1. bare Ru(0001) versus amorphous HfO2 with 6.7 OH per nm², initial uptake of HfCl4 after the inhibitor pentanenitrile (100 Pa; a layer with a one-molecule gap in each cell wherever it stays), precursor at 10 Pa: transition-state theory on optB88-vdW//r2SCAN+rVV10 (no better than guessing on published processes) (remark: r2SCAN+rVV10 missed its lab check on sticking probabilities; first steps on ideal surfaces, not a film's selectivity; one patch of a glass that a learned potential made; this approach missed its lab check on selectivity; uptake on HfO2 may be too high; uptake on Ru(0001) may be too high) log10 uptake rate on Ru(0001) minus log10 uptake rate on HfO₂ at 350 °C 0.0